Simulation summary

A full inhibitor layer of benzotriazole (bound by benzotriazole → C6H5N3*) on pristine Mo(110) (grafting density 2.0 molecules/nm², 1.54 nm² simulation cell) was studied in RPBE//r2SCAN+rVV10 (remark: r2SCAN+rVV10 missed its lab check on layers' densities and losses; sensitive to the site), where its mean reaction energy per molecule equals -3.01 eV and its reaction energy of putting back the most weakly held molecule equals -2.72 eV. A full inhibitor layer of hexanethiol (bound by HexSH → C6H13S* + H*, opening a bond of the surface) on amorphous Si3N4 with 4.3×10¹⁴ cm⁻² NH2 and 4.3×10¹⁴ cm⁻² NH (grafting density 2.6 molecules/nm², 1.16 nm² simulation cell) was studied in ωB97M-V//r2SCAN+rVV10 (remark: r2SCAN+rVV10 missed its lab check on layers' densities and losses; one patch of a glass that a learned potential made; sensitive to the site; the slab has a lower form; this layer may not form), where its mean reaction energy per molecule equals -1.17 eV and its reaction energy of putting back the most weakly held molecule equals -0.70 eV. Within r2SCAN+rVV10, a full inhibitor layer of aniline (bound by aniline → C6H6N* + H*, opening a bond of the surface) on amorphous SiO2 with 4.1 Si-CH3 per nm² (1.45 nm² cell, 2.8 molecules per nm²) (remark: this method missed its lab check on layers' densities and losses; one patch of a glass that a learned potential made; sensitive to the site; the slab may have a lower form; this layer may not form) is found to have a mean reaction energy per molecule of -0.64 eV and a reaction energy of putting back the most weakly held molecule of -0.11 eV. Within RPBE//r2SCAN+rVV10, a full inhibitor layer of diethyl disulfide (bound by Et2S2 → 2 C2H5S*) on pristine W(110) (grafting density 2.7 molecules/nm², 1.48 nm² simulation cell) (remark: r2SCAN+rVV10 missed its lab check on layers' densities and losses) is found to have a mean reaction energy per molecule of -2.81 eV and a reaction energy of putting back the most weakly held molecule of -1.49 eV. A full inhibitor layer of trichloro(propyl)silane (bound by Si(nPr)Cl3 → SiC3H7Cl2* + Cl*) on pristine (100) surface of TiN (grafting density 1.7 molecules/nm², 1.78 nm² simulation cell) was studied in optB88-vdW//r2SCAN+rVV10 (remark: r2SCAN+rVV10 missed its lab check on layers' densities and losses; its electronic state is in doubt), where its mean reaction energy per molecule equals -2.38 eV and its reaction energy of putting back the most weakly held molecule equals -2.33 eV. Within r2SCAN+rVV10, a full inhibitor layer of methanethiol (bound by MeSH → CH3S* + ½ H2) on pristine Ru(0001) (grafting density 6.3 molecules/nm², 1.57 nm² simulation cell) (remark: this method missed its lab check on layers' densities and losses) is found to have a mean reaction energy per molecule of -2.10 eV and a reaction energy of putting back the most weakly held molecule of -1.60 eV. Within r2SCAN+rVV10, a full inhibitor layer of isopropanol (bound by iPrOH + OH* → C3H7O* + H2O) on amorphous Al2O3 surface with an OH density of 7.2 nm⁻² (grafting density 3.6 molecules/nm², 1.11 nm² simulation cell) (remark: this method missed its lab check on layers' densities and losses; one patch of a glass that a learned potential made; the slab has a lower form) is found to have a mean reaction energy per molecule of -0.21 eV and a reaction energy of putting back the most weakly held molecule of -0.12 eV. Within HSE06-D3(BJ)//r2SCAN+rVV10, a full inhibitor layer of butanal (bound by butanal + H* → C4H9O*) on Si(100)-2×1:H, with a single H on every dimer atom (grafting density 6.8 molecules/nm², 1.18 nm² simulation cell) (remark: r2SCAN+rVV10 missed its lab check on layers' densities and losses; this layer may not form) is found to have a mean reaction energy per molecule of -1.87 eV and a reaction energy of putting back the most weakly held molecule of -1.69 eV. Within ωB97M-V//r2SCAN+rVV10, a full inhibitor layer of methoxytrimethylsilane (bound by SiMe3(OMe) + H* → SiC3H9* + CH4O) on amorphous HfO2 surface with an OH density of 6.7 nm⁻² (grafting density 2.5 molecules/nm², 1.19 nm² simulation cell) (remark: r2SCAN+rVV10 missed its lab check on layers' densities and losses; one patch of a glass that a learned potential made) is found to have a mean reaction energy per molecule of -0.42 eV and a reaction energy of putting back the most weakly held molecule of -0.28 eV. A full inhibitor layer of HCOOH (bound by HCOOH → CHO2* + ½ H2) on pristine Cu(111) (grafting density 6.7 molecules/nm², 1.48 nm² simulation cell) was studied in rev-vdW-DF2//r2SCAN+rVV10 (remark: r2SCAN+rVV10 missed its lab check on layers' densities and losses), where its mean reaction energy per molecule equals -0.49 eV and its reaction energy of putting back the most weakly held molecule equals -0.44 eV. Within optB88-vdW//r2SCAN+rVV10, a full inhibitor layer of butanethiol (bound by BuSH + OH* → C4H9S* + H2O) on hydroxylated wurtzite ZnO(0001), with 5.6 bridging OH per nm² (1.44 nm² cell, 5.5 molecules per nm²) (remark: r2SCAN+rVV10 missed its lab check on layers' densities and losses) is found to have a mean reaction energy per molecule of -0.96 eV and a reaction energy of putting back the most weakly held molecule of -1.02 eV.